Q: What does r2SCAN ΔSCF give for B on In's site in zinc-blende InP (F-43m) (charge 0, atom: P with 1 B at 2.08 Å and 3 In at 2.62 Å, 2.1 Å from the defect) (remark: such values missed their lab check, which had only other elements; one k-point can split like atoms by about 0.3 eV)?
A: The P 2p binding energy shift with respect to the pristine bulk is 0.36 eV, the initial-state P 2p binding-energy shift with respect to the pristine crystal is 0.37 eV and the final-state contribution to the P 2p core-level shift relative to the perfect crystal is -0.01 eV.

Q: What does HSE06 ΔSCF on r2SCAN geometries give for the V_C-P_C complex in 4H-SiC (4H polytype, charge -1, on the C site with 4 Si at 1.88 to 1.90 Å, atom: P with 4 Si at 2.15 to 2.28 Å, part of the defect) (remark: such values missed their lab check, which had only other elements)?
A: The P 2p BE shift referenced to the phosphorus-on-silicon defect with charge +1 is -4.30 eV.

Task: estimate the r2SCAN ΔSCF result for P on N's site next to P on N's site in wurtzite GaN (P63mc) (charge 0, atom: P with 4 Ga at 2.19 to 2.21 Å, part of the defect) (remark: such values missed their lab check, which had only other elements).
Answer: P 2p BE shift referenced to the phosphorus-on-gallium defect with charge +2 -6.15 eV, P 2p BE shift due to initial-state effects, relative to the P-on-Ga defect at q = +2 -5.67 eV and final-state component of the P 2p CLS (vs. P_Ga with q = +2) -0.48 eV

Q: What does r2SCAN ΔSCF give for the V_N-P_Si complex in β-Si3N4 (charge +2, on the N site with 3 Si at 1.73 to 1.74 Å, atom: P with 3 N at 1.68 to 1.72 Å, part of the defect) (remark: such values missed their lab check, which had only other elements)?
A: The P 2p BE shift referenced to the phosphorus-on-silicon defect with charge +1 is -1.00 eV, the P 2p BE shift due to initial-state effects, relative to the P-on-Si defect at q = +1 is -0.52 eV and the final-state component of the P 2p CLS (vs. P_Si with q = +1) is -0.48 eV.